* α-CaF₂: r2SCAN+D3(BJ) hole mass (harmonic mean over directions) 1.958 m_e
* TiW3 (Ama2): DFT (PBE) density of states within about 0.2 eV of the Fermi level 0.909 states/eV per atom
* CdSe₆Sn₅ (Cmm2): rVV10 volume 28.9 Å³ per atom
* orthorhombic La₂O₇Ti₂ (Cmc2₁), +3% shear, axes [001] and [100]: DFT (PBE) energy relative to the unstrained cell 3.706 meV/atom, shear stress 3.062 GPa
* TaWTe4 (P-6m2): LAK (remark: doubtful: it includes the strain energy of another functional's geometry) formation energy -0.11 eV per atom
* ordered Si₀.₇₅Ge₀.₂₅O₂ (R3̄): HSE06@PBE theoretical band gap 4.70 eV
* ordered Hf₀.₅Zr₀.₅O₂ (Pc): DFT (PBEsol) hole mass (harmonic mean over directions) 1.919 m_e
* ordered Ga₀.₅Al₀.₅P (Ima2): PET-MAD-S 1.6 (machine-learned potential) formation energy -0.63 eV per atom
* Al₂HfO₆Pb (I4̄2m): HSE06@PBE theoretical smallest direct gap 4.644 eV
* rock-salt SY (Fm3̄m): DFT (r2SCAN) density of states within about 0.2 eV of the Fermi level 0.445 states/eV per atom, mean Fermi velocity 8.946 10⁵ m/s
* AlGaInP₃ (P3m1): DFT (PBE) formation energy -0.40 eV per atom
* CaMg₂Sb₂ (P3̄m1), +1.5% equibiaxial strain in (0001): DFT (PBEsol) (remark: doubtful) static dielectric constant 17.4
* ordered In₀.₅Al₁.₅O₃ (Pm): DFT (PBEsol) volume 14.5 Å³ per atom
* SrPtSb (P-6m2), +0.75% biaxial strain in the (0001) plane: DFT (PBEsol) lowest optical phonon at the zone centre (negative if imaginary) 77.08 cm⁻¹
* LuO₇Si₂Y (C2/c): DFT (PBEsol) hole mass (harmonic mean over directions) 2.582 m_e
* AgAu (P4/mmm): EAM (force field) bulk modulus 137 GPa